Simulation summary

With r2SCAN+rVV10, we obtain for Bi3GaCs6 in P2_1/m, no. 11 a shear modulus of 8 GPa and a Young's modulus of 20 GPa.
With r²SCAN, we obtain for β-MoGe2 in I4/mmm a shear modulus of 152 GPa and a Young's modulus of 354 GPa.
With r2SCAN+rVV10, we obtain for PdRb2Cl4 in P4/mmm, no. 123 a shear modulus of 9 GPa and a Young's modulus of 23 GPa.
Calculations on Be2Co4KAs2 in P4/mmm, no. 123 with r²SCAN yield a shear modulus of 42 GPa and a Young's modulus of 103 GPa.